{"compound": "O interstitial at the coincidence-lattice interface between Al3Sc(111) and Ti-terminated TiN(111)", "system": "minimum-energy site, areal solute density 1/0.87 nm⁻², commensurate 1:4 surface cells, θ = 0°, ε(TiN) = -3.4%, -3.4%", "method": "r2SCAN meta-GGA", "remark": "an idealized interface, with no sites tried inside the TiN", "d_min(O-Sc) at the O solute [Å]": 1.90, "d_min(O-Ti) at the O solute [Å]": 1.90, "QTAIM charge of the O solute [e]": -1.35, "Hirshfeld-projected local moment on the O impurity atom [Bohr magnetons]": 0.00, "Voronoi atomic volume of segregated O [Å3]": 10.4}
{"compound": "alpha-Al2O3", "space_group": "#167", "system": "P atom occupying an O lattice site (P_{O}), 1 × 10²⁰ cm⁻³ neutral defects, each with 1 unpaired spin", "method": "r2SCAN + T-matrix and Boltzmann transport", "remark": "this method missed its lab check; leaves out scattering by the defect's spin or reorientation", "average rate of phonon scattering by defects at 2 THz from bond-stiffness changes alone [ns⁻¹]": 1.2, "average rate of phonon scattering by defects at 3 THz from bond-stiffness changes alone [ns⁻¹]": 7.3, "average rate of phonon scattering by defects at 4 THz from bond-stiffness changes alone [ns⁻¹]": 33, "average rate of phonon scattering by defects at 6 THz from bond-stiffness changes alone [ns⁻¹]": 210, "average rate of phonon scattering by defects at 8 THz from bond-stiffness changes alone [ns⁻¹]": 180, "average rate of phonon scattering by defects at 12 THz from bond-stiffness changes alone [ns⁻¹]": 190}
{"compound": "H-covered Ge(001)-2×1", "system": "reaction SiH4(g) + H* → SiH3* + H2(g) (exchange with a surface group; the molecule's Si atom gives one of its own H atoms to the leaving group, and takes the surface's) at a surface Ge atom, 2.56 nm² cell", "method": "ωB97M-V//r2SCAN+rVV10 with a CCSD(T) cluster correction", "remark": "not checked against measurements", "pre-reaction adsorption energy, negative when bound [eV]": -0.27, "net reaction energy including product desorption, from separated reactants to separated products [eV]": -0.28, "reaction energy ΔE, separated reactants → adsorbed products (before desorption) [eV]": -0.32, "ΔE_des of the gaseous product [eV]": 0.04}
{"compound": "3C-SiC", "space_group": "#216", "system": "F interstitial (F_{i}), charge state -1, free-carrier scattering neglected, defect concentration 1 × 10²⁰ cm⁻³", "method": "HSE06 (partly with r2SCAN force constants) + T-matrix and Boltzmann transport", "remark": "the same calculation in r2SCAN missed its lab check on dopants that give free carriers; the defect's scattering is probably a little low; may not be converged in the phonon mesh", "κ_L reduction at room temperature [%]": 39, "increase in thermal resistivity at room temperature [m K/kW]": 1.2}
{"compound": "self-trapped-hole peroxide state (q = +2) in amorphous InGaZnO4 quenched at 270 K/ps", "system": "on atoms within a few Å of an O site at the VBM, initial bond lengths O–Zn 1.94, 1.99, 2.00 Å and O–In 2.22 Å", "method": "r2SCAN meta-GGA", "remark": "a learned potential made the glass; not checked against measurements, and a related check on crystals missed; one site in one model; the holes would rather be in the valence band", "(2+/0) level's depth below the conduction band minimum [eV]": 1.49, "(2+/0) level relative to the valence band maximum [eV]": -0.01}
{"compound": "interstitial Fe inside the layer in free-standing monolayer 2H-WS2", "method": "rev-vdW-DF2", "remark": "a further charge may be stable", "lowest-energy charge state for a mid-gap Fermi level [e]": 0.00}
{"compound": "clean ruthenium (0001) surface", "system": "reaction C3H8ClSi* + H2O → SiMe3Cl + OH* at a full inhibitor layer of chlorotrimethylsilane (bound by SiMe3Cl → SiC3H8Cl* + ½ H2; 1.9 per nm²), 1.57 nm² surface unit cell", "method": "optB88-vdW//r2SCAN+rVV10", "remark": "r2SCAN+rVV10 missed its lab check on layers' densities and losses; a barrierless path may exist; some of the layer's molecules broke further as it was packed; the reference surface relaxed to a lower form; the surface rearranged as it relaxed", "transition-state energy referenced to the reactants at infinite separation [eV]": 0.68}
{"compound": "gas-phase oxidative addition of H2O to Ir(CH2CHCH2)(CO)3 to form IrH(CH2CHCH2)(OH)(CO)3", "method": "transition-state theory with Eckart tunneling on ωB97M-V//ωB97X-D3(BJ)", "remark": "this method missed its lab check on rates; may be far slower at low pressure", "log10 per-collision reaction probability (HPL, 100 °C)": -29.8, "log10 per-collision reaction probability (HPL, 200 °C)": -24.5, "log10 per-collision reaction probability (HPL, 300 °C)": -21.0, "log10 per-collision reaction probability (HPL, 400 °C)": -18.4}
{"compound": "gas-phase dissociative electron attachment e⁻ + Si(OMe)2(OEt) → Si(OMe)2 + OEt⁻", "method": "ωB97M-V//ωB97X-D3(BJ)", "remark": "not checked against measurements", "thermochemical threshold at 0 K [eV]": 1.03}
{"compound": "a free-standing (011) film of 8 cation layers cut from polar orthorhombic (Pca21) ZrO2", "system": "polar axis c, with 1 × (F⁻ added on the positive face and O replaced by F on the negative face) per 38 Å² cell", "method": "r2SCAN+rVV10", "remark": "not checked against measurements", "mean bond length in cation plane 7 from the P+ surface [Å]": 2.150, "mean bond length in cation plane 8 from the P+ surface [Å]": 2.088}
{"compound": "amorphous In-Ga-Zn oxide (In:Ga:Zn = 2:2:1)", "system": "O atom (of a hydroxyl; neighbours Zn at 1.93 Å (which has 4 O), In at 2.13 Å (6 O), In at 2.29 Å (5 O); H at 1.044 Å; 1.04 Å from the defect) at interstitial H (charge -1; as a hydroxyl; nearest metals Zn at 2.3 Å, Ga at 2.4 Å, Ga at 2.4 Å, In at 2.8 Å and In at 2.9 Å)", "method": "LAK on r2SCAN geometries", "remark": "such values missed their lab check; a learned potential made the glass; it may ionize in a larger cell; metals trap two of the electrons, and in HSE06 such forms are almost never as stable as charge +1", "¹⁷O quadrupolar coupling constant C_Q [MHz]": -2.03, "asymmetry η_Q of the quadrupole coupling tensor": 0.71}
{"compound": "clean Si(001)-(2×1) surface", "system": "reaction H2S(g) → SH* + H* (dissociative adsorption) at the two atoms of one dimer (bare Si and bare Si), surface cell area 2.36 nm²", "method": "transition-state theory on rev-vdW-DF2//r2SCAN+rVV10", "remark": "r2SCAN+rVV10 missed its lab check on barriers", "log10 k (s⁻¹) for barrier crossing from the adsorbed state, 400 °C": 11.5, "log10 k (s⁻¹) for barrier crossing from the adsorbed state, 600 °C": 11.7, "log10 k (s⁻¹) for barrier crossing from the adsorbed state, 800 °C": 11.9, "log10 k (s⁻¹) for barrier crossing from the adsorbed state, 1000 °C": 12.0}
{"compound": "free pair of neutral zinc and xenon atoms", "system": "lowest unrestricted SCF solution located", "method": "scalar-relativistic MP2", "remark": "unlike r2SCAN's", "difference between the numbers of majority- and minority-spin electrons at 0.6 Å": 2, "difference between the numbers of majority- and minority-spin electrons at 0.7 Å": 0.00}
{"compound": "cubic Cu", "space_group": "#225", "system": "complex of two chlorine atoms replacing two copper atoms, separated by 3.19 Å, their lattice sites by 3.57 Å, 4 host atoms adjacent to both, 108-site supercell", "method": "r2SCAN meta-GGA", "relaxation volume change ΔV_rel on pairing [Å3]": 0.5, "largest shift in position of any host atom [Å]": 0.19, "QTAIM atomic charge q(Cl) [e]": -0.62, "nearest-neighbor Cl–Cu distance (smaller of 2 distinct values) [Å]": 2.46, "longer of the 2 distinct Cl–Cu nearest-neighbour distances [Å]": 2.62, "off-centre shift Δr of Cl (min. of 2 unique values) [Å]": 0.06}
{"compound": "Al_5 cluster on the clean Ti-terminated TiN(111) surface", "system": "lowest-lying isomer found, unreacted with the support", "method": "r2SCAN+rVV10", "remark": "this method missed its lab check; a larger cell may hold a lower, longer shape; the slab's magnetism may be an artefact", "average adatom–adatom binding energy per atom of the cluster, isolated-adatom reference (positive = attractive) [eV]": 0.56, "E_(N−1) + E_1 − E_N (adsorbed clusters and isolated adatom) [eV]": 1.01, "E_f/atom, referenced to the bulk metal [eV]": -0.63, "average binding energy per atom of the supported cluster, free-atom reference (positive = bound) [eV]": 4.37, "E_frag (3 + 2 atoms, fragments adsorbed) [eV]": 1.15}
{"compound": "single Na atom on freestanding pristine monolayer 1T-HfS2", "method": "RPBE on r2SCAN+rVV10 geometries", "remark": "the same calculation in r2SCAN+rVV10 missed its lab check", "E_b at the lowest-energy site, relative to the free atom (positive = bound) [eV]": 2.03}
{"compound": "anatase (TiO2)", "system": "Fe atom occupying a Ti lattice site (Fe_{Ti}), charge +1, spin 3/2, about D2d symmetry, nucleus: O with 1 Fe at 1.85 Å and 2 Ti at 1.98 Å, 1.85 Å from the atom with the most spin, mean of 2 alike", "method": "PBEsol on HSE06 geometries", "remark": "a lower, rearranged state exists", "a_iso(¹⁷O) [MHz]": -2.27, "¹⁷O anisotropic hfi parameter (A∥ − a)/2 [MHz]": -7.28, "oxygen-17 quadrupole coupling constant (QCC) [MHz]": -3.35, "Voronoi atomic spin population ρ [electrons]": 0.098}
{"compound": "tetragonal MoSi2", "space_group": "#139", "system": "suspended (110)-oriented film, 0.45 nm in thickness,, thickness of 2 atomic planes", "method": "r2SCAN meta-GGA", "relaxed interlayer distance between layers 1 and 2 from the top [Å]": 2.170}
{"compound": "amorphous-phase AlN", "system": "reaction Al-N + H2O → Al-OH + H-N of one molecule with one Al-N bond, one site picked for a low TS, d(Al–N) = 2.04 Å, CN(attacked Al) = 4 N, CN(leaving N) = 4 Al, ∠Al–N–Al = 87°, 114°, 116° to the bond", "method": "r2SCAN on r2SCAN+rVV10 geometries", "remark": "not checked against measurements; a learned potential made the glass; the search is unsure in glasses with a metal", "energy of the molecular precursor state relative to the gas-phase molecule plus the empty glass [eV]": 0.30}
{"compound": "CN adsorbed on the Si/Ti-terminated Ti5Si3(0001) surface", "method": "rev-vdW-DF2", "remark": "the program warned about an electronic state", "minimum adsorbate–surface C–Si distance [Å]": 1.89, "minimum adsorbate–surface C–Ti distance [Å]": 2.10, "minimum adsorbate–surface N–Ti distance [Å]": 1.94, "length of the C–N bond in the adsorbed state [Å]": 1.31}
{"compound": "C2/m β-Ga2O3 with 4.17% Tl-for-Ga substitution (1.6×10²¹ dopants per cm³)", "system": "ordered neutral dopants, site CN = 6 (O neighbors), undoped-host lattice (r2SCAN), site sym. m, w/o SOC", "method": "HSE06 on r2SCAN geometries", "remark": "not checked against measurements", "cell volume times rms matrix element of the dopant potential between conduction states separated by 0.67 Å⁻¹ and lying 1.21 eV from the band edge [eV Å³]": 130}
{"compound": "gas-phase dissociation NiF(dmap) → NiF + dmap", "system": "dmap: 1-dimethylamino-2-propoxo", "method": "r2SCAN-D4//ωB97X-D3(BJ)", "remark": "not checked against measurements; an electronic state is unsure", "bond cleavage energy at 0 K [eV]": 4.68}
{"compound": "Si(OEt)4 adsorbed on bare Si0.5Ge0.5(100), with buckled dimers (p(2×2))", "system": "molecular adsorption, coverage 0.82 nm⁻²", "method": "HSE06-D3//r2SCAN+rVV10", "remark": "the same calculation in r2SCAN+rVV10 missed its lab check; one random arrangement of the alloy", "adsorption energy, defined as E(adsorbate/surface) − E(surface) − E(free adsorbate) [eV]": -1.75}
{"compound": "gaseous SeH(OiPr)", "system": "name: hydrido(isopropoxo)selenium", "method": "ωB97M-V//ωB97X-D3(BJ)", "contribution of oxygen 2p atomic orbitals to the molecular orbital holding the excess electron in the relaxed anion [%]": 60, "contribution of selenium 4p atomic orbitals to the molecular orbital holding the excess electron in the relaxed anion [%]": 28, "contribution of carbon 2p atomic orbitals to the molecular orbital holding the excess electron in the relaxed anion [%]": 4, "root-mean-square radius of the excess electron's orbital at the optimized anion geometry [Å]": 1.9}
{"compound": "α-quartz SiO2", "space_group": "#154", "system": "Cd atom occupying a Si lattice site (Cd_{Si}), lowest formation energy configuration for each q", "method": "HSE06 hybrid DFT", "remark": "not checked against measurements", "change in defect formation energy at -1.5% volumetric strain under hydrostatic deformation, charge state -2, Fermi level at the VBM [meV]": 71, "change in defect formation energy at +1.5% volumetric strain under hydrostatic deformation, charge state -2, Fermi level at the VBM [meV]": -75, "formation energy at -2% (001) biaxial strain relative to the unstrained crystal, charge state -2, Fermi level at the valence band maximum [meV]": 206, "formation energy at +2% (001) biaxial strain relative to the unstrained crystal, charge state -2, Fermi level at the valence band maximum [meV]": -270, "strain-induced shift in formation energy for the lowest-energy defect orientation, uniaxial stress along [100], -1% strain, q = -2, E_F = E_VBM [meV]": 2, "strain-induced shift in formation energy for the lowest-energy defect orientation, uniaxial stress along [100], +1% strain, q = -2, E_F = E_VBM [meV]": -107}
{"compound": "GaAs", "system": "Cu atom occupying a Ga lattice site (Cu_{Ga}), lowest formation energy configuration for each q", "method": "HSE06 hybrid DFT", "(0/-1) charge transition level above the VBM at -1.5% hydrostatic volume change [eV]": 0.157, "(0/-1) charge transition level above the VBM at +1.5% hydrostatic volume change [eV]": 0.158, "charge transition level ε(0/-1) relative to the VBM at -2% biaxial strain in the (001) plane, most favorable defect orientation [eV]": 0.151, "(0/-1) charge transition level above the VBM at -1% strain under uniaxial stress along [110], most favorable defect orientation [eV]": 0.080, "(0/-1) charge transition level above the VBM at +1% strain under uniaxial stress along [110], most favorable defect orientation [eV]": 0.143}
{"compound": "a free-standing (0001) film of 10 cation layers cut from wurtzite (P63mc) ZnO", "system": "bare", "method": "r2SCAN+rVV10", "remark": "this method missed its lab check; the relaxation didn't fully converge", "Δd_1,2/d_bulk (cation layers counted from the positive-polarization face) [%]": -2.5, "Δd_2,3/d_bulk (cation layers counted from the positive-polarization face) [%]": -1.3, "Δd_3,4/d_bulk (cation layers counted from the positive-polarization face) [%]": -1.5, "Δd_4,5/d_bulk (cation layers counted from the positive-polarization face) [%]": -1.5, "Δd_5,6/d_bulk (cation layers counted from the positive-polarization face) [%]": -1.1, "Δd_6,7/d_bulk (cation layers counted from the positive-polarization face) [%]": -1.2}
{"compound": "amorphous indium gallium zinc oxide with an atomic ratio of In:Ga:Zn = 4:2:3", "system": "Zn atom (bonded to 4 O; 3.95 Å from the defect) at interstitial H (charge -1; as H on metal; nearest metals In at 1.9 Å, In at 1.9 Å, Zn at 3.5 Å, Zn at 3.5 Å and In at 3.6 Å)", "method": "HSE06 on r2SCAN geometries", "remark": "such values missed their lab check; a learned potential made the glass; usually not the lowest form at this charge; includes a lasting rearrangement of the glass", "⁶⁷Zn NQCC (C_Q) [MHz]": -25.4}
{"compound": "adsorbed NH on bare Mo(110)", "system": "molecular adsorption, coverage 0.89 nm⁻²", "method": "rev-vdW-DF2", "shortest N-Mo bond length between adsorbate and surface [Å]": 2.09}
{"compound": "indium zinc oxide (amorphous, 1 In per 5 Zn)", "system": "O atom (bonded to 2 In and 2 Zn at 1.98 to 2.19 Å), quenched structure 2, no defects", "method": "r2SCAN meta-GGA", "remark": "such values missed their lab check; a learned potential made the glass", "¹⁷O quadrupolar coupling constant C_Q [MHz]": -2.36, "asymmetry η_Q of the quadrupole coupling tensor": 0.77}
{"compound": "gaseous BMe(NEt2)", "system": "name: (diethylamido)(methyl)boron", "method": "ωB97M-V//ωB97X-D3(BJ)", "proportion of B 2p character in the vertically ionised molecular orbital [%]": 59, "proportion of B 2s character in the vertically ionised molecular orbital [%]": 18, "proportion of H 1s character in the vertically ionised molecular orbital [%]": 7, "proportion of C 2p character in the vertically ionised molecular orbital [%]": 7, "residual weight of the vertically ionized orbital after projecting out the occupied free-atom shells [%]": 6, "root-mean-square orbital radius r_rms of the electron removed by vertical ionization [Å]": 1.6}
{"compound": "adsorbate-free Al(111)", "system": "N atom (bonded to 2 H, and to 2 Al of the surface) of intact adsorbed NH2, at a coverage of 0.91/nm²", "method": "RPBE ΔSCF on r2SCAN+rVV10 geometries", "remark": "not checked against measurements", "N 1s chemical shift from nitrogen bonded to 3 H in the free NH3 molecule, vacuum-referenced by adding the adsorbate-free surface's work function [eV]": -2.84}